Computed values

compound & symmetry & system & functional & remark & result \\
\hline
BiSb3Se3Te3 & Cm & neutral Te vacancy (site 3 of 3), 30-atom cell & BLYP+D3 & - & computed energy gap between occupied and unoccupied states 0.235 eV \\
ordered Mg$_{0.125}$Cd$_{0.375}$Zn$_{0.5}$O & Cm & copper replacing zinc (site 1 of 3), 25% Cu & PW91 & - & computed energy gap between occupied and unoccupied states 0.018 eV \\
ST12 Ge & - & phosphorus at a substitutional site (site 1 of 2), 1 in 24 & DFT (PBE) & - & computed energy gap between occupied and unoccupied states 0.000 eV \\
ordered Sb$_{2}$Se$_{1.5}$Te$_{1.5}$ & P$\bar{1}$ & neutral selenium on the tellurium site (6-fold site), 30-atom cell & HSE06@PBE & doubtful: the k-points may have missed a band edge, or a crossing of bands & computed energy gap between occupied and unoccupied states 0.079 eV \\
chalcopyrite AgGaSe$_{2}$ & - & - & DFT-LDA & - & computed energy gap between occupied and unoccupied states 0.130 eV \\
indium gallium aluminum nitride (In$_{2}$GaAl$_{3}$N$_{6}$) & Cm & carbon replacing nitrogen (next to 3 Al and 1 In), 1 in 18 & HSE06@PBE & doubtful & computed energy gap between occupied and unoccupied states 0.998 eV \\
ordered In$_{0.75}$Ga$_{0.25}$P & P$\bar{4}$3m & tellurium replacing phosphorus, 25% Te & DFT (PBEsol) & - & computed energy gap between occupied and unoccupied states 0.000 eV \\
zinc-blende SnC & - & neutral vacant tin site, 32-atom cell & PBE0 & - & computed energy gap between occupied and unoccupied states 0.000 eV; net spin magnetisation per cell 2 μ_B; maximum site-projected spin moment 0.280 μ_B \\
stannite Cu$_{2}$HgGeS$_{4}$ & I$\bar{4}$2m & - & AM05 & - & computed energy gap between occupied and unoccupied states 0.000 eV \\
Ga$_{2}$AlNAs$_{2}$ & Imm2 & - & DFT-LDA & - & computed energy gap between occupied and unoccupied states 0.000 eV \\
gallium phosphide (GaP) & R$\bar{3}$m & neutral phosphorus on the gallium site, under +0.75% of biaxial strain in the (0001) plane, 28-atom cell & PBE0@PBE & - & computed energy gap between occupied and unoccupied states 0.916 eV \\
Hf2N2O & C2/m & neutral Hf vacancy (next to 4 N and 3 O), 30-atom cell & HSE06@PBE & - & computed energy gap between occupied and unoccupied states 1.406 eV; net spin magnetisation per cell 2 μ_B; maximum site-projected spin moment 0.254 μ_B \\
CuAu-ordered Ga2AsSb & P-4m2 & Be substituting for Ga, 1 in 16 & DFT (PBEsol) & - & computed energy gap between occupied and unoccupied states 0.000 eV \\
beta-Sn$_{3}$N$_{4}$ & - & gallium replacing tin, 1 in 12 & revTPSS & - & computed energy gap between occupied and unoccupied states 0.000 eV \\
MgZn3O4 & Pm & N substituting for O (site 4 of 8), 6.25% N & DFT (PBE) & - & computed energy gap between occupied and unoccupied states 0.000 eV \\
ordered W$_{0.5}$Mo$_{0.5}$S$_{2}$ & P$\bar{6}$m2 & vanadium replacing tungsten, 1 in 4 & DFT (PBEsol) & - & computed energy gap between occupied and unoccupied states 0.000 eV \\
CdHg2Se3 & P3m1 & neutral Hg vacancy (site 1 of 2), 24-atom cell & HSE06 hybrid DFT & - & computed energy gap between occupied and unoccupied states 0.000 eV \\
ordered In$_{0.5}$Ga$_{0.5}$As$_{0.75}$Sb$_{0.25}$ & Amm2 & - & PBE+D3(BJ) & - & computed energy gap between occupied and unoccupied states 0.000 eV \\
ordered MgS$_{0.25}$Te$_{0.75}$ & P3m1 & selenium replacing tellurium (site 3 of 3), 1 in 12 & HSE06@PBE & - & computed energy gap between occupied and unoccupied states 2.558 eV \\
ordered Ge$_{2.5}$Si$_{0.5}$N$_{4}$ & Pm & neutral vacant nitrogen site (site 6 of 8), 28-atom cell & r²SCANh & - & computed energy gap between occupied and unoccupied states 0.000 eV \\
ordered CdS$_{0.25}$Se$_{0.25}$Te$_{0.5}$ & R3m & arsenic replacing tellurium (site 2 of 2), 1 in 8 & DFT (PBE) & doubtful: the moment doesn't fit the electron count, so bands are partly filled on this k-mesh & computed energy gap between occupied and unoccupied states 0.000 eV \\
ordered Sc$_{0.625}$Al$_{0.375}$N & P$\bar{6}$m2 & carbon replacing nitrogen (site 1 of 5), 12.5% C & HSE06 hybrid DFT & - & computed energy gap between occupied and unoccupied states 0.935 eV; net spin magnetisation per cell 1 μ_B; maximum site-projected spin moment 0.473 μ_B \\
Al$_{7}$P$_{2}$As$_{2}$Sb$_{3}$ & Cm & selenium replacing arsenic (site 1 of 2), 1 in 6 & DFT (PBEsol) & - & computed energy gap between occupied and unoccupied states 0.000 eV \\
CuAu-ordered In$_{0.5}$Al$_{0.5}$As & P$\bar{4}$m2 & neutral vacant arsenic site, 32-atom cell & HSE03 & doubtful: the step to a band edge, which was taken from another method's bands, may not hold here & computed energy gap between occupied and unoccupied states 0.000 eV \\